DFT results

According to TASK on r²SCAN+rVV10 geometries, a ferroelectric Pca2_1 ZrO2(001) film sandwiched between Ti-terminated TiN(111) electrodes under short-circuit conditions (8 cation planes thick, rock-salt TiN strained to fit the film, abrupt single-domain model, polarization counted from cubic fluorite, with 1/2 O removed for each outermost cation at its top interface, polarized toward the top interface) (remark: not checked against measurements; a band edge is near the Fermi level in r2SCAN+rVV10, so carriers may spill into the film; electrons in the film probably pin an interface's barrier; a band edge is near the Fermi level in r2SCAN+rVV10, so carriers may spill into the film in the reference capacitor; electrons in the film probably pin an interface's barrier in the reference capacitor) has a top-interface n-type SBH change from its stoichiometric value of -0.08 eV. According to TASK on r²SCAN+rVV10 geometries, the short-circuited Mo(110)/Pca2_1-ZrO2(001)/Mo(110) heterostructure (8 cation planes thick, bcc Mo strained to fit the film, abrupt single-domain model, polarization counted from cubic fluorite, with 1 O removed for each outermost cation at its top interface, polarized toward the top interface) (remark: not checked against measurements) has a top-interface n-type SBH change from its stoichiometric value of -1.15 eV. At the PBEsol on r²SCAN+rVV10 geometries level, a capacitor at V = 0 (film: wurtzite Al0.67Sc0.33N (0001), both electrodes: TiN (111) with Ti termination) (8 cation planes thick, ordered alloy with zigzag chains of the rarer cation, rock-salt TiN strained to fit the film, single domain, with Y in place of all the outermost cations at its top interface, polarized away from the top interface) (remark: not checked against measurements; the electrode is strained by up to 5.6%; carriers spilled into the film in r2SCAN+rVV10, so barriers and fields reflect a pinned band edge, not the interface) shows a top-interface n-type SBH change from its stoichiometric value of -1.27 eV. According to r²SCAN+rVV10, the short-circuited Mo(110)/Pca2_1-HfO2(001)/Mo(110) heterostructure (8 cation planes thick, bcc Mo strained to fit the film, abrupt single-domain model, polarization counted from cubic fluorite, with 1 O added for each outermost cation at its top interface, polarized away from the top interface) (remark: not checked against measurements) has a top-interface n-type SBH change from its stoichiometric value of 0.39 eV.